Within transition-state theory on rev-vdW-DF2//r²SCAN+rVV10, tricarbonyl(trimethylenemethane)ruthenium adsorbed on a full inhibitor layer of pyridine (bound by pyridine → pyridine*; 2.5 per nm²), less one molecule per cell, on bare Ru(0001) slab (simulation cell cross-section 1.57 nm²) (remark: not checked against measurements; with estimated vibrations) is found to have an Arrhenius activation energy E_a,des for desorption of the intact molecule, T = 250 °C of 2.53 eV, a log10 of the first-order rate constant for molecular desorption in s⁻¹ at 150 °C of -12.0, a log10 of the first-order rate constant for molecular desorption in s⁻¹ at 250 °C of -6.2 and a log10 of the first-order rate constant for molecular desorption in s⁻¹ at 350 °C of -2.3.

Randomly distributed Cl_Cu substitutional defects in Cu (Fm-3m) (defect-to-lattice-site ratio 2.9:100) was studied in DFT (PBEsol), where its electronic density of states at the Fermi energy, N(E_F) equals 0.29 states/(eV atom).

the product complex of the gas-phase ligand exchange Al(CH3CH(CH3)O)(CH3)2 + Si2H6 → AlH(CH3)2 + CH3CH(CH3)OSiH2SiH3 (total electron spin 0) was studied in ωB97X-D3(BJ), where its S − ΣS(free reactants) at 298 K, 1 bar equals -198.3 J/(mol K) and its Hirshfeld group charge Q of the atoms originating from the first reactant equals 0.01 e.

Within rev-vdW-DF2//r²SCAN+rVV10, the reaction F* + H* → HF(g) (recombinative desorption) at two bonded surface atoms (Si-F and Ge-H) on Si(110) slab with the remaining surface sites capped by H atoms (slab area 1.25 nm² per cell) (remark: not checked against measurements) is found to have a reaction energy ΔE with the products at infinite separation of 2.54 eV, a reaction energy (to the adsorbed products, before desorption) of 2.33 eV and a ΔE_des (gaseous product) of 0.21 eV.